Calculated properties

DFT-r2SCAN predicts that CNb (space group P$\bar{6}$m2) has a DOS near E$_F$ (about ±0.2 eV) of 0.785 states/eV per atom, a Fermi-surface average of v$_F$ of 3.721 10⁵ m/s, a free-carrier plasma energy averaged over all directions of 5.393 eV, an in-plane Drude plasma frequency of 5.626 eV, an ω$_p$ ∥ c of 4.893 eV and a (ρλ)_avg over directions of 7.203 10⁻¹⁶ Ω m².

DFT-PBE gives inverse perovskite CInSc$_3$ (remark: doubtful) a DOS near E$_F$ (about ±0.2 eV) of 0.147 states/eV per atom.

AM05 predicts that Au2CuAl (space group I-4m2) has a DOS near E$_F$ (about ±0.2 eV) of 0.245 states/eV per atom.

DFT-r2SCAN predicts that ordered Ta$_{0.5}$Nb$_{0.5}$Ru (space group P4/mmm) has a DOS near E$_F$ (about ±0.2 eV) of 0.822 states/eV per atom, a Fermi-surface average of v$_F$ of 4.090 10⁵ m/s, a free-carrier plasma energy averaged over all directions of 5.607 eV, an in-plane Drude plasma frequency of 5.776 eV, an ω$_p$ ∥ c of 5.255 eV and a (ρλ)_avg over directions of 8.213 10⁻¹⁶ Ω m².